DFT results

Crystal  Symmetry  System  Functional  Remark  Substitution energy [eV]
tetragonal tantalum arsenide (TaAs)  I41md  In(Ta) center, 1 in 18  r2SCAN  -  3.52
orthorhombic Hf2ZrIrAu2Al3  Amm2  Ti(Zr) center, 1 in 4  PET-OMat-S (machine-learned potential)  -  0.57
SrPdIn4  P21/m  Ca substituting for Sr, 1 in 4  HSE06  -  0.14
hexagonal Zr4GaPN2  P-6m2  C(N) center, 1 in 8  r2SCAN  -  1.26
tetragonal Ba3Mg4La  P4/mmm  Zr(La) center, 1 in 4  SevenNet-l3i5 (machine-learned potential)  -  0.56
tetragonal Rb2PdF5  P4/mmm  O(F) center (6-fold site), 1 in 20  TM  doubtful: it includes the strain energy of another functional's geometry  2.10
rhombohedral Sr3Rh2Zn  R-3c  Ba(Sr) center, 1 in 12  r²SCAN+SOC  doubtful: it includes the strain energy of another functional's geometry  0.00
rhombohedral tantalum disulfide (TaS2)  R-3m  Ga(Ta) center, 1 in 8  r²SCAN+D3(BJ)  -  2.14
Heusler ScPd2Sn  -  W(Sc) center, 1 in 8  r2SCAN  -  4.10
Zn3SSe2  Cc  As substituting for S, 1 in 6  PBEsol  -  2.42
Sn2Se3Te  Pm  Sb substituting for Sn (next to 5 Se and 1 Te), 1 in 8  rVV10  doubtful: it relaxed to a cell whose proportions differ from the given one's by over 8%  0.41
orthorhombic ScFeCo2Sb2  Pmn21  Ru(Fe) center, 1 in 4  PBEsol  -  0.19